Calculated properties

| Compound | Case | Method | Remark | Electric quadrupole coupling constant C_Q of the O-17 nucleus [MHz] |
|---|---|---|---|---|
| amorphous InGaZnO4 of low density (5.24 g/cm³) | O atom (bonded to 2 In and 1 Ga; 2.95 Å from the defect) at an O vacancy holding two H (charge +2; as one H on metal and a hydroxyl; the missing O was bonded to 2 In and 2 Zn; nearest metals In at 2.0 Å, In at 2.2 Å, Zn at 2.2 Å, Zn at 2.3 Å and Ga at 3.4 Å) | LAK on r2SCAN geometries | such values missed their lab check; a learned potential made the glass | 4.85 |